Computed values

compound & case & functional & remark & thermodynamic transition level ε(+1/-1) relative to the valence band maximum of amorphous InGaZnO4 [eV] \\
\hline
near-interface Zn_Al in an a-Al2O3/a-InGaZnO4 stack & z = 0.4 Å into a-Al2O3 (z = 0 at interface 2), bonding neighbors: 4 O & HISS & one site in one model; involves a charge at which the stack's own anions bond to each other; the same calculation in HSE06 missed its lab check & 1.67 \\